compound	system	functional	remark	(0/-2) charge transition level above the VBM of monoclinic HfO2 [eV]
O vacancy with Mg in place of Hf beside it near the interface of monoclinic HfO2(001) on amorphous SiO2	0.2 Å from interface 1 in m-HfO2	HISS	one site in one model; a nearby site is lower; a lower state of another sort isn't counted; the same calculation in HSE06 missed its lab check	4.70